First-principles data

According to RPBE on r2SCAN geometries, a Fe-for-Ni substitution (FeNi) in Ni₂Al₃ in P3̄m1, trigonal (remark: not checked against measurements) has a dissolution energy of Fe with elemental bulk Fe and Ni as reference states of 1.15 eV.
According to DFT-r2SCAN, the V_Ti–I complex in TiSi₂ in Cmcm, orthorhombic (I next to 10 Si and 3 Ti, one Si atom moved from its own site to a site of Ti, including the vacancy's formation, I taken from HI with release of H2, removed Ti referred to the pure element) (remark: not checked against measurements) has a heat of solution without zero-point correction of 8.57 eV and a ZPE-corrected solution energy of 8.59 eV.